Calculated properties

crystal	symmetry	case	functional	remark	result	experiment
Ti<sub>3</sub>W<sub>3</sub>Ge<sub>2</sub>Si	P-62m	-	DFT (PBEsol)	-	density of states within about 0.4 eV of the Fermi energy 0.744 states/eV per atom; Hill shear modulus 87.62 GPa; modulus of elasticity (Hill average) 229.3 GPa; single-crystal elastic constant C11 328.8 GPa; single-crystal elastic constant C12 165.8 GPa; single-crystal elastic constant C13 133.4 GPa	-
cuprite (Cu<sub>2</sub>O)	-	(110) plane strained biaxially by +1%	r2SCAN meta-GGA	-	calculated bandgap 0.75 eV	unstrained Cu2O (Pn-3m): band gap 2.17 eV (0 K)
Au<sub>2</sub>CuIn	I4/mmm	-	PET-OMat-S (machine-learned potential)	-	single-crystal elastic constant C44 22.40 GPa; ν (Hill average) 0.443; polycrystalline longitudinal sound velocity 2.984 km s⁻¹; polycrystalline transverse sound velocity 0.958 km s⁻¹; Debye temperature from elastic wave velocities 125.2 K	-
CsRbKSb	F-43m	-	DFT (PBEsol)	-	atomic volume 40.4 Å³/atom	-
AgAuAl<sub>2</sub>S<sub>4</sub>	I-4	-	DFT (PBEsol)	-	atomic volume 20.5 Å³/atom	-
Li<sub>2</sub>HgSiSe<sub>2</sub>Te<sub>2</sub>	Fmm2	-	PBEsol+D3(BJ)	-	lowest q = 0 optical phonon frequency ν<sub>opt</sub> (minus sign if imaginary) 25.32 cm-1	-
Sn<sub>2</sub>GeSi<sub>5</sub>	P-42m	-	HISS	-	polycrystalline transverse sound velocity 3.798 km s⁻¹; Debye temperature from elastic wave velocities 437.2 K	-
BaYSe<sub>2</sub>F	P4/mmm	biaxially strained by -3% in the (001) plane, cell otherwise fixed	DFT (PBEsol)	-	lowest q = 0 optical phonon frequency ν<sub>opt</sub> (minus sign if imaginary) 29.56 cm-1; direction-averaged optical dielectric constant 6.028; static refractive index n(0) averaged over directions 2.455; birefringence (n<sub>e</sub> − n<sub>o</sub>) -0.414	-
Nb2Ta2CN2	Imm2	-	SevenNet-0 (machine-learned potential)	-	compression modulus 252 GPa	-
AuCuGa2Se4	I-42m	-	DFT (PBEsol)	-	atomic volume 22.8 Å³/atom	-
RuMo<sub>3</sub>CN	Imm2	-	SevenNet-0 (machine-learned potential)	without LO-TO splitting	highest Γ-point phonon frequency 533 cm-1	-
L12 Cu<sub>3</sub>Pt	-	-	MS2	-	density of states within about 0.2 eV of the Fermi energy 0.532 states/eV per atom	-
Li<sub>2</sub>InBiCl<sub>6</sub>	R-3	-	DFT-LDA	doubtful: it includes the strain energy of another functional's geometry	formation enthalpy -1.42 eV per atom	-
MgHgS<sub>2</sub>	R3m	-	DFT (PBEsol)	-	compression modulus 59 GPa	-
Ni<sub>2</sub>Ga<sub>2</sub>Al	P-3m1	(0001) plane strained biaxially by +0.5%	HSE06 hybrid DFT	-	density of states within about 0.2 eV of the Fermi energy 0.216 states/eV per atom; strain energy per atom 0.679 meV atom⁻¹; average in-plane normal stress (+ tensile, − compressive) 1.474 GPa	-
ScLu<sub>2</sub>TaO<sub>7</sub>	Cmcm	-	r2SCAN meta-GGA	-	hole eff. mass (directional harmonic avg.) 1.747 m_0; maximum zone-centre phonon frequency ω<sub>max</sub> of the modelled cell 924.6 cm-1	-